Simulation summary

According to transition-state theory on r²SCAN+rVV10, the reaction Si-H + HF → Si-F + H2 of one molecule with one Si-H bond in hydrogenated amorphous silicon, with 10% H (modelled as H12Si108) (at one 1.5 Å bond picked as typical, with the attacked Si bonded to H at 1.50, Si at 2.30, Si at 2.30 and Si at 2.36 Å, and the leaving H to 1 Si) (remark: not checked against measurements; a learned potential made the glass; some cells of the glass have a lower form; no tunnelling or back reaction) has a log10 of the rate per bond in s⁻¹ (in equilibrium with the gas at 1 bar, 400 °C) of -2.5 and a log10 of the rate per bond in s⁻¹ (in equilibrium with the gas at 1 bar, 900 °C) of 1.3. At the transition-state theory on r²SCAN+rVV10 level, the reaction B-C + NH3 → B-NH2 + H-C of one molecule with one B-C bond in non-crystalline SiBCN with 8 atom % H (represented by Si₂₈B₂₄N₅₄C₈H₁₀) (single typical site: bond length 1.55 Å, B under attack with 2 N and 1 C neighbors, departing C with 2 B and 2 Si neighbors at 99°, 111° and 118° to the bond) (remark: not checked against measurements; the glass is a bond-switching model; other bonds change too; this glass's gap and easiest reactions may be those of defects; may be several orders of magnitude too high; no tunnelling or back reaction) shows a log10 of the rate per bond in s⁻¹ (in equilibrium with the gas at 1 bar, 25 °C) of -33.3.